First-principles data

* In2SbN [P-4m2]: PBEsol (remark: doubtful: the cell and its end members may not have kept one structure) InSb–InN mixing energy (F-43m endmembers as reference) 299.3 meV per atom